Q: What does r2SCAN meta-GGA give for Sc3VO (P4/mmm)?
A: The ρ is 3.81 g/cc, the energy relative to competing phases is 66 meV/atom, the E_coh is 5.14 eV atom⁻¹ and the total density of states (TDOS) at E_F is 0.50 per eV per atom.

Task: estimate the r2SCAN+rVV10 result for half-Heusler SnAuMg.
Answer: ρ 8.56 g/cc, energy relative to competing phases -68 meV/atom, E_coh 3.46 eV atom⁻¹ and total density of states (TDOS) at E_F 0.33 per eV per atom

Task: estimate the r2SCAN meta-GGA result for FePrN2 (Cmcm).
Answer: ρ 6.96 g/cc and energy relative to competing phases -37 meV/atom

Q: What does r2SCAN meta-GGA give for PtRu (P4/nmm)?
A: The ρ is 17.09 g/cc, the energy relative to competing phases is -10 meV/atom, the E_coh is 6.03 eV atom⁻¹ and the total density of states (TDOS) at E_F is 0.84 per eV per atom.

Task: estimate the r2SCAN+rVV10 result for zinc-blende CdS (F-43m).
Answer: ρ 4.79 g/cc, energy relative to competing phases -393 meV/atom and E_coh 2.99 eV atom⁻¹
In the lab, CdS (F-43m) shows a density of 4.82 g/cm³ (cubic). In the lab, CdS (P63mc) shows a cohesive energy of 2.84 eV per atom (heats of formation).

Q: What does r2SCAN+U give for MoLaO4 (C2/c)?
A: The ρ is 6.01 g/cc and the energy relative to competing phases is 10 meV/atom.

Task: estimate the r2SCAN meta-GGA result for LaSeS (P2_1/c).
Answer: ρ 5.62 g/cc, energy relative to competing phases -15 meV/atom and E_coh 5.24 eV atom⁻¹

Q: What does r2SCAN meta-GGA give for Sc3La2O7 (C2/m)?
A: The ρ is 5.62 g/cc, the energy relative to competing phases is 63 meV/atom, the E_coh is 6.99 eV atom⁻¹ and the total density of states (TDOS) at E_F is 0.11 per eV per atom.

Task: estimate the r2SCAN meta-GGA result for AlCs8O4 (I4/mcm).
Answer: ρ 2.76 g/cc, E_coh 3.00 eV atom⁻¹ and total density of states (TDOS) at E_F 0.285 per eV per atom

Q: What does r2SCAN+rVV10 give for SnInBiGeTe6 (R3)?
A: The ρ is 6.29 g/cc, the energy relative to competing phases is 27 meV/atom and the E_coh is 3.01 eV atom⁻¹.

Task: estimate the r2SCAN+rVV10 result for ZnCu2I4 (I-42m).
Answer: ρ 5.48 g/cc, energy relative to competing phases 11 meV/atom and E_coh 2.64 eV atom⁻¹

Q: What does r2SCAN meta-GGA give for Sc6SbO12 (R-3)?
A: The ρ is 4.47 g/cc, the energy relative to competing phases is 52 meV/atom, the E_coh is 6.48 eV atom⁻¹ and the total density of states (TDOS) at E_F is 0.41 per eV per atom.

Task: estimate the r2SCAN+rVV10 result for AuMgSb (F-43m).
Answer: ρ 8.49 g/cc, energy relative to competing phases -69 meV/atom, E_coh 3.27 eV atom⁻¹ and total density of states (TDOS) at E_F 0.13 per eV per atom

Q: What does r2SCAN meta-GGA give for YMg2Zr5CN7 (I4mm)?
A: The ρ is 6.01 g/cc, the energy relative to competing phases is 33 meV/atom, the E_coh is 6.48 eV atom⁻¹ and the total density of states (TDOS) at E_F is 0.13 per eV per atom.

Task: estimate the r2SCAN meta-GGA result for PdTlTe (Pnma).
Answer: ρ 8.45 g/cc, energy relative to competing phases 71 meV/atom, E_coh 3.12 eV atom⁻¹ and total density of states (TDOS) at E_F 0.35 per eV per atom

Q: What does r2SCAN meta-GGA give for MnIr2Se4 (C2/m)?
A: The ρ is 8.96 g/cc, the energy relative to competing phases is 55 meV/atom and the E_coh is 4.42 eV atom⁻¹.

Q: What does r2SCAN meta-GGA give for ZnCu2Y (P6_3/mmc)?
A: The ρ is 6.86 g/cc, the energy relative to competing phases is 20 meV/atom, the E_coh is 3.62 eV atom⁻¹ and the total density of states (TDOS) at E_F is 0.69 per eV per atom.

Task: estimate the r2SCAN+rVV10 result for ScGe2SbTe6 (R3).
Answer: ρ 5.59 g/cc, energy relative to competing phases -14 meV/atom and E_coh 3.46 eV atom⁻¹

Task: estimate the r2SCAN meta-GGA result for LaNiGe3 (I4mm).
Answer: ρ 7.34 g/cc, E_coh 4.68 eV atom⁻¹ and total density of states (TDOS) at E_F 0.223 per eV per atom

Q: What does r2SCAN+rVV10 give for aurostibite (gold diantimonide)?
A: The ρ is 9.73 g/cc, the energy relative to competing phases is -48 meV/atom, the E_coh is 3.19 eV atom⁻¹ and the total density of states (TDOS) at E_F is 0.40 per eV per atom.
Measurements on it find a density of 9.98 g/cm³ (aurostibite, pyrite type, synthetic material).

Task: estimate the r2SCAN meta-GGA result for GaPtMg2 (F-43m).
Answer: ρ 8.11 g/cc, energy relative to competing phases 177 meV/atom, E_coh 3.52 eV atom⁻¹ and total density of states (TDOS) at E_F 0.25 per eV per atom

Q: What does r2SCAN meta-GGA give for ordered Hf0.5Zr0.5N (R-3m)?
A: The ρ is 10.44 g/cc, the energy relative to competing phases is 50 meV/atom, the E_coh is 7.33 eV atom⁻¹ and the total density of states (TDOS) at E_F is 0.31 per eV per atom.

Task: estimate the r2SCAN+rVV10 result for TlSn2AsTe2 (P-3m1).
Answer: ρ 7.27 g/cc, energy relative to competing phases 41 meV/atom, E_coh 3.07 eV atom⁻¹ and total density of states (TDOS) at E_F 0.41 per eV per atom

Q: What does r2SCAN meta-GGA give for CaZn2Ge2 (C2/m)?
A: The ρ is 5.49 g/cc, the E_coh is 2.94 eV atom⁻¹ and the total density of states (TDOS) at E_F is 0.193 per eV per atom.

Task: estimate the r2SCAN meta-GGA result for FeGeS (Pmn2_1).
Answer: ρ 6.33 g/cc, energy relative to competing phases 162 meV/atom and E_coh 4.04 eV atom⁻¹

Task: estimate the r2SCAN meta-GGA result for W2Hf3Si3B (P6_3/mcm).
Answer: ρ 12.23 g/cc, energy relative to competing phases 53 meV/atom, E_coh 6.81 eV atom⁻¹ and total density of states (TDOS) at E_F 0.39 per eV per atom

Task: estimate the r2SCAN meta-GGA result for TaO(AsO4) (P4/n).
Answer: ρ 6.43 g/cc, energy relative to competing phases 15 meV/atom and E_coh 5.79 eV atom⁻¹

Q: What does r2SCAN meta-GGA give for ZrN (P63/mmc)?
A: The ρ is 7.12 g/cc, the energy relative to competing phases is 141 meV/atom, the E_coh is 7.04 eV atom⁻¹ and the total density of states (TDOS) at E_F is 0.20 per eV per atom.
As measured, ZrN (Fm-3m) has a density of 7.1 g/cm³ (listed as bulk density). As measured, ZrN (cubic, Fm-3m) has a cohesive energy of 7.51 eV per atom (atomization energy from thermochemical data at 298 K).

Task: estimate the r2SCAN meta-GGA result for BiSn2Li5 (P4/nmm).
Answer: ρ 5.02 g/cc, energy relative to competing phases 42 meV/atom, E_coh 2.52 eV atom⁻¹ and total density of states (TDOS) at E_F 0.26 per eV per atom

Q: What does r2SCAN meta-GGA give for Hf2In3Cu6LiO12 (P-31m)?
A: The ρ is 6.68 g/cc, the energy relative to competing phases is 42 meV/atom and the E_coh is 5.11 eV atom⁻¹.

Task: estimate the r2SCAN meta-GGA result for Tc2GaAlGe2 (P4mm).
Answer: ρ 8.52 g/cc, energy relative to competing phases 1 meV/atom and E_coh 4.81 eV atom⁻¹

Task: estimate the r2SCAN meta-GGA result for Cu5Rb3O4 (P-1).
Answer: ρ 3.89 g/cc, energy relative to competing phases 37 meV/atom and E_coh 3.66 eV atom⁻¹